DFT results

Within r2SCAN+rVV10, the reaction SiCl4(g) + H* → SiCl3* + HCl(g) (exchange with a surface group; the two bonds swap partners) at a surface Si atom that is rebonded to a step on H-passivated Si(001)-(2×1) with rebonded SB step edges (surface supercell of 4.73 nm²) (remark: not checked against measurements) is found to have an adsorption energy before reaction (negative if bound) of -0.37 eV, an energy of the separated products relative to the separated reactants of 0.40 eV, a product-complex energy relative to the separated reactants (products adsorbed, not yet desorbed) of 0.14 eV and a desorption energy of the gaseous product of 0.25 eV.
Within rev-vdW-DF2//r2SCAN+rVV10, the etch step F2(g) → F (near the surface, with no covalent bond to it) + F (on the site's own Si), with none of the surface's bonds parted, where F isn't free, but shares its unpaired electron with O, 2.1 Å away (the first reaction of F2 near the Si-O back bond of (*O)3SiF) on OH-terminated α-cristobalite SiO2(101) (4.9 single silanols/nm²) (cell area 1.63 nm²) (remark: not checked against measurements) is found to have an adsorption energy before reaction (negative if bound) of -0.15 eV.